Simulation summary

* La2SiICl (C2/m): r2SCAN+rVV10 net spin moment 0.00 Bohr magnetons per atom
* SrCa2H6 (P-3m1): r2SCAN+rVV10 net spin moment 0.00 Bohr magnetons per atom
* Cs2K4HgS3 (R3m): r2SCAN+rVV10 net spin moment 0.00 Bohr magnetons per atom
* cubic Ta6AuIn (Pm-3): r2SCAN (remark: the magnetic order is undecided) net spin moment 0.19 Bohr magnetons per atom
* rhombohedral NaTh2ScBi4 (R-3m): r2SCAN net spin moment 0.00 Bohr magnetons per atom
* Sr6In4Pb (P4/mmm): r2SCAN net spin moment 0.00 Bohr magnetons per atom
* orthorhombic WFeP (Pnma): PBE net spin moment 0.00 Bohr magnetons per atom
* rhombohedral AlGeS3 (R-3): r2SCAN+rVV10 net spin moment 0.00 Bohr magnetons per atom
* orthorhombic K2ZrTe3 (Cmc21): r2SCAN+rVV10 net spin moment 0.00 Bohr magnetons per atom
* orthorhombic ThCo2B6 (Immm): r2SCAN net spin moment 0.13 Bohr magnetons per atom
* monoclinic Hg3P2Cl2 (C2/m): r2SCAN+rVV10 net spin moment 0.00 Bohr magnetons per atom
* orthorhombic Ba2BiSb2 (Immm): r2SCAN net spin moment 0.00 Bohr magnetons per atom
* monoclinic ordered Hg0.3Zn0.7Cl2 (C2): r2SCAN+rVV10 net spin moment 0.00 Bohr magnetons per atom
* rhombohedral Ba3SnS4 (R3m): r2SCAN net spin moment 0.00 Bohr magnetons per atom
* tetragonal K2MgH4 (I4/mmm): r2SCAN+rVV10 net spin moment 0.00 Bohr magnetons per atom
* rhombohedral Na3PO3S (R3c): r2SCAN net spin moment 0.00 Bohr magnetons per atom